compound & space group & case & method & average DOS within approximately ±0.2 eV of the Fermi level [states/eV per atom] \\
\hline
ScSiSe$_3$ & Cmc2$_1$ & on the lattice of ScGeSe3 & LDA & 0.235 \\